Computed values

According to GFN1-xTB (tight binding), trigonal MoS4Ti (P-3m1) ((0001) plane strained biaxially by -1.5%) (remark: doubtful: it relaxed to a cell whose proportions differ from the given one's by over 8%) has a V/N of 17 Å3/atom. According to DFT (PBE), cubic O2Ti (Fd-3m) (at p = 1.5 GPa) (remark: doubtful) has a mh* (harmonic average over directions) of 1.311 mₑ. As measured, O2Ti (anatase, I41/amd) at ambient pressure has a hole mass of 0.8 m_e (298 K). At the PBE+U level, tetragonal Cs2O12SrV4 (P4/mmm) shows a maximum atom-resolved spin moment of 0.000 Bohr magnetons. According to WC, monoclinic GeNiPdSi (Pm) (under +5.4% shear between [100] and [010]) has a DOS within ~0.2 eV of EF of 0.264 states/eV per atom. At the DFT (PBEsol) level, cubic Cr4MgNiO8 (F-43m) (+3.6% biaxial strain in (111), no Poisson relaxation) (remark: doubtful: a reported test of magnetic order or of stability may not show what is said of it) shows a net magnetic moment μ of 0.9 μ_B/atom. According to DFT (PBEsol), hexagonal Si2V has a DOS within ~0.2 eV of EF of 0.584 states/eV per atom. According to rev-vdW-DF2, tetragonal CdSb2Si (P4/mmm) (remark: doubtful) has a mean Fermi speed of 9.284 10⁵ m/s. At the revPBE+D3(BJ) level, cubic TeZn shows a bulk modulus B0 of 51 GPa. In experiments on TeZn (F-43m), the bulk modulus is 52.8 GPa (zincblende, low-temperature limit). According to DFT (PBEsol), ferroelectric LiNbO3 has a calculated bandgap energy of 3.5 eV. Measurements on it find a band gap of 4.2 eV (trigonal, single crystal). According to LAK, monoclinic N2NbTi (P2/m) (remark: doubtful: it includes the strain energy of another functional's geometry) has an E_form of -1.4 eV atom⁻¹. At the EAM (force field) level, trigonal Ag2Co (P-3m1) (remark: not the ground state) shows a lowest zone-center optical phonon frequency (negative if imaginary) of 69.47 cm-1. At the DFT (PBE) level, NbSSe (R3m) shows a DOS within ~0.2 eV of EF of 0.886 states/eV per atom and a mean Fermi speed of 2.331 10⁵ m/s. According to PET-OMat-S (machine-learned potential), trigonal GeMgN2 (P3m1) has an E_form of -0.4 eV atom⁻¹. At the DFT (r2SCAN) level, rhombohedral ordered Mg0.5Zn0.5GeO3 (R3) (remark: doubtful: it includes the strain energy of another functional's geometry) shows an E_form of -2.1 eV atom⁻¹. According to HSE06@PBE, monoclinic ordered Sn0.5Ge0.5S0.5Se0.5 (Pm) ((001) plane strained biaxially by +3%) has a calculated bandgap energy of 1.5 eV. According to revPBE, cubic HfSiV2 (Fm-3m) (uniaxially strained by +3% along [001]) (remark: doubtful) has a DOS within ~0.2 eV of EF of 0.958 states/eV per atom and a mean Fermi speed of 1.958 10⁵ m/s.